DFT results

low-cristobalite SiO2(101) surface with 4.9 Cl per 100 Å², etch step (*O)2SiCl2 + HCl(g) → (*O)SiCl3 + *OH (HCl breaking the Si-O back bond; once the site has reacted with 1 HCl), in-plane cell area of 1.63 nm² by transition-state theory on HSE06-D3(BJ)//r²SCAN+rVV10 with a ωB97M-V cluster correction (remark: r2SCAN+rVV10 missed its lab check on barriers) => log10 of the rate of crossing the barrier in s⁻¹ (from the gas at 1 Torr, per free site, 25 °C) -25.3, log10 of the rate of crossing the barrier in s⁻¹ (from the gas at 1 Torr, per free site, 250 °C) -13.7, log10 of the rate of crossing the barrier in s⁻¹ (from the gas at 1 Torr, per free site, 600 °C) -7.4, log10 of the rate constant of crossing the barrier in s⁻¹ (from the adsorbed state, 25 °C) -18.1